trigonal GaGeP (P3m1) by r2SCAN meta-GGA -> net moment 0.00 μB/atom
monoclinic BaB<sub>2</sub>C<sub>8</sub> (P2<sub>1</sub>/c) by HSE06 hybrid DFT -> net moment 0.00 μB/atom
monoclinic Bi<sub>2</sub>Ge<sub>3</sub>Te<sub>6</sub> (Cm) by r2SCAN+rVV10 -> net moment 0.00 μB/atom
Tl2CaO2 (P-3m1) by r2SCAN meta-GGA -> net moment 0.00 μB/atom
orthorhombic MgZnSiO<sub>4</sub> (Imma) by r2SCAN meta-GGA -> net moment 0.00 μB/atom
monoclinic KSbSe<sub>2</sub> (C2/c) by r2SCAN+rVV10 -> net moment 0.00 μB/atom
tetragonal Mg<sub>2</sub>GeSe<sub>4</sub> (I-42m) by r2SCAN+rVV10 -> net moment 0.00 μB/atom
HfTaSi (I4/mmm) by r2SCAN meta-GGA -> net moment 0.00 μB/atom